crystal  symmetry  case  method  remark  result  measured
ZrSbH  P4/nmm  (001) surface  DFT (r2SCAN)  -  E_vac − EF 4.55 eV  -
Ba2LaO3  Immm  interstitial Zn  DFT (r2SCAN)  for that concentration alone, with the framework broken  binding energy of an extra zinc atom to the host lattice -3.04 eV  -
beta-NaFeO2-type lithium thiogallate  -  -  the study of doping limits (r²SCAN+rVV10, against HSE06's band edges)  -  n-type doping limit below the conduction band minimum 0.90 eV; lowest Fermi level attainable by p-type doping, referenced to the VBM 0.71 eV; larger of the doping-limit offsets EC − E_lim(n) and E_lim(p) − EV 0.90 eV  -
Ag3Ca4Zn  Pmm2  (111) face  r²SCAN+rVV10  -  surface formation energy 0.77 J m-2  -
scandium oxide  R-3c  -  hybrid DFT (HSE06)  -  enthalpy of formation -3.70 eV per atom  Sc2O3 (cubic, Ia-3): formation enthalpy -1909 kJ/mol, or -3.957 eV/atom
zircon-type ScPO4  I41/amd  -  DFT (r2SCAN)  -  depth of the in-gap state of the self-trapped hole 1.37 eV; hole self-trapping energy 0.40 eV  -
AlGaMgO4  P4122  -  r²SCAN (on a learned potential's structures, which DFT didn't relax again where its forces were small, with any size correction from that potential's own relaxations)  -  3D percolation barrier for interstitial H migration 0.257 eV  -
MnO6Pd3  Cmmm  -  r²SCAN+U  -  calculated energy band gap 0.26 eV  -